Formula  Space group  Functional  Result
BaSrMg₂Ge₂  P4mm, no. 99  r2SCAN-L  mean density of states in a window of roughly ±0.4 eV centred on EF 0.113 states/eV per atom
Fe₂InPb  Imm2, no. 44  HISS  mean density of states in a window of roughly ±0.4 eV centred on EF 0.279 states/eV per atom; electron spin polarization in an energy window around EF 4.38 %; maximum spin magnetic moment on a single atom 2.998 μB